PBE0-D3(BJ)//ωB97X-D3(BJ) gives gaseous CO (name: carbon monoxide) a VIE of 14.00 eV and an AIE of 13.98 eV. r2SCAN-D4//ωB97X-D3(BJ) predicts that gaseous Se(NH2)(OiPr) (name: amido(isopropoxo)selenium) (remark: not checked against measurements) has a VIE of 8.40 eV, an adiabatic electron affinity (AEA) of 0.55 eV and a first VDE of the corresponding monoanion of 2.06 eV.